compound & space group & case & method & theoretical energy band gap [eV] & observed \\
\hline
silver bifluoride & R-3m & under 8 GPa & HSE06@PBE & 3.3 & - \\
magnesium metasilicate & Pmn21 & under 2 GPa & HSE06 & 5.3 & MgSiO3 (enstatite, Pbca) at ambient pressure: band gap 8.8 eV (300 K, normal-incidence specular reflectance) \\
PtSSe & - & nanosheet, under an in-plane biaxial strain of +4.8% & GFN1-xTB (tight binding) & 0.9 & - \\
CoNi3Al4 & Im-3m & +1% biaxial strain in (001), no Poisson relaxation & PBEsol & 0.0 & - \\
BaPbTi2O6 & P4/mmm & - & WC & 1.9 & - \\
MoSn2S3Se3 & P3m1 & - & LDA (VWN) & 0.0 & - \\
In3AlO6 & R3 & -1.2% biaxial strain in the (10-10) plane & PBE0@PBE & 3.8 & - \\
Zn2SSe & P3m1 & biaxial ε∥ = +1.5%, (0001) plane & GW (G0W0@PBE) & 2.8 & - \\
cubic diamond (carbon) & - & - & PBEsol0 & 6.0 & band gap 5.45 eV (diamond, 298 K) \\
Al2SbAs & R3m & biaxial ε∥ = -2.4%, (0001) plane & HSE06@PBE & 1.1 & - \\
MgCdSe2 & I-42d & - & LDA & 1.5 & - \\
Pb2LaTaO6 & Pmm2 & - & PBEsol & 1.8 & - \\
TlGaSeTe & P3m1 & - & PBE+D3 & 0.0 & - \\
Mg2TiSiO6 & R3 & - & HSE06 & 5.1 & - \\
1T-hafnium diselenide & P-3m1 & biaxial ε∥ = -0.75%, (0001) plane & r2SCAN0 & 1.7 & unstrained HfSe2 (CdI2 type, P-3m1): band gap 1.13 eV (indirect, optical absorption) \\
CsBr & Fm-3m & on the lattice of CsI & GW (G0W0@PBE) & 6.7 & unstrained CsBr (Pm-3m): band gap 7.3 eV \\